Computed values

formula, space group, case, theory, remark, result
InSnBi, #216, "substitutional Hg impurity at the In site (Hg_In), site fraction 1/8", r2SCAN, -, "near-Fermi-level density of states (DOS, window half-width ≈ 0.4 eV) 0.434 states/eV per atom"
Y6In2C(111) slab, #225, 22.4-Å-thick slab, HISS, -, electron work function 3.73 eV
CrZn4(110) slab, #87, 8.4-Å-thick slab, r2SCAN, -, calculated band gap 0.00 eV
Sc2Ge2Te5, Cm, "(010) surface, 11.7 Å film", PBEsol, -, E_vac − E_VBM 4.89 eV
Sr3CoRh2Ir3Ge6, #22, -, r2SCAN, -, E_f -0.72 eV/atom
Sr2HfZrO6, #87, -, MS-B86bl, -, electron effective mass m* 0.65 mₑ
MnCoFe2Pt4Pd2Ni2, #6, -, PBEsol, -, E_f -0.06 eV/atom
BaSr2Ga2Si2, -, "(010) surface slab, thickness ≈ 12 Å, indices referred to the ordered cell, La substituted for the outermost Ba", r2SCAN, -, electron work function 3.57 eV
K3PdH5, #127, "substitutional Sr impurity at the K site (Sr_K) (10-fold site), site fraction 1/12", MACE-MPA-0 (machine-learned potential), -, substitution energy -0.67 eV
BeZn3S2Se2, #35, "neutral S vacancy (V_S), cell size N_atoms = 32", AM05, -, calculated maximum bandgap in the neighbourhood of the Fermi energy 2.121 eV; calculated E_gap (HOMO-LUMO) 2.121 eV
MgI2, #156, "atomically thin sheet, 2-layer slab", HSEsol, -, EA 2.61 eV
MoPt2Ge3, #26, "neutral Pt vacancy (V_Pt) (10-fold site), relative to the pure elements, supercell of 24 atoms", r2SCAN, -, formation energy E_f 1.61 eV
Ga3AlPAs3, #156, "neutral Ga vacancy (V_Ga) (next to 3 As and 1 P), cell size N_atoms = 32", PBEsol+SOC, -, max. atomic spin moment ms 0.207 μB; maximum absolute site-resolved orbital moment m_orb 0.002 μB
MgYNi2Si2(11-20) slab, #164, 4.0-Å-thick slab, HSE06, -, electron work function 3.85 eV
BaCa2PSb, P4mm, -, AM05, -, average volume per atom 37.4 A^3/atom
NiCu, -, "(001) surface slab, slab thickness of about 12 Å", r2SCAN, -, calculated band gap 0.00 eV
TiNbFe4, #216, "neutral Fe antisite on the Ti site (Fe_Ti), cell size N_atoms = 24", r2SCAN+rVV10, doubtful, "near-Fermi-level density of states (DOS, window half-width ≈ 0.4 eV) 0.867 states/eV per atom; near-EF spin polarization -5.48 %; net spin magnetic moment per cell 33.47 μB; max. atomic spin moment ms 3.154 μB"
Zr2S3Se, #12, "atomically thin sheet, layer count 1", rVV10, -, cleavage energy 0.33 J m-2
Y5Te(110) slab, #123, 5.4-Å-thick slab, LDA, doubtful: it includes the strain energy of another functional's geometry, surface energy per unit area 1.02 J m-2
YIrZn, Cmcm, "neutral Zn-on-Ir antisite, 36-atom cell, from the pure elements", vdW-DF-cx, doubtful: it includes the strain energy of another functional's geometry, formation energy E_f 0.76 eV
TiIrP(10-10) slab, #189, 10.7-Å-thick slab, r2SCAN, -, mean nearest-neighbour (NN) spacing 2.398 angstrom; z_max − z_min of the slab's atomic positions 9.487 angstrom; shortest interatomic distance d_min 2.304 angstrom
PdNiSn4(001) slab, #14, 10.2-Å-thick slab, PBEsol, -, electron work function 4.21 eV
CoCu2Al4, #12, "substitutional Au impurity at the Cu site (Au_Cu), site fraction 1/10", BEEF-vdW, -, "near-Fermi-level density of states (DOS, window half-width ≈ 0.4 eV) 0.538 states/eV per atom"
In3Al3As2Sb4, #8, "neutral Al vacancy (V_Al) (next to 1 As and 3 Sb), relative to the pure elements, supercell of 36 atoms", r2SCAN+SOC, doubtful: it includes the strain energy of another functional's geometry, formation energy E_f 1.90 eV
CsPdC2N2Br, #139, -, SevenNet-0 (machine-learned potential), -, E_f -0.27 eV/atom
NbRhAs, #62, -, HSE06, -, "near-Fermi-level density of states (DOS, window half-width ≈ 0.4 eV) 0.454 states/eV per atom"
TaNi2P2, #164, -, r2SCAN, -, E_f -0.69 eV/atom
TaRuCu4, F-43m, -, LDA, doubtful: it includes the strain energy of another functional's geometry, E_f -0.03 eV/atom
MgPb6S7, C2/m, "(100) surface, 12.9 Å film", PBEsol, -, EA 3.35 eV
BaNpP2O8, #15, "neutral O vacancy (V_O) (site 3 of 4), cell size N_atoms = 48", PBEsol, -, mean radial shift ⟨Δr⟩ of the defect's first neighbours (negative if inward) -0.188 angstrom; maximum displacement of a host atom from its unrelaxed position 0.231 angstrom
La2IrPd, #123, -, PBEsol, -, lowest optical phonon frequency at Γ (imaginary shown as negative) 52.62 cm⁻¹
Mg2ScZrAu2Ag2, #115, "substitutional Hf impurity at the Zr site (Hf_Zr), site fraction 1/4", PBEsol, -, substitution energy 0.14 eV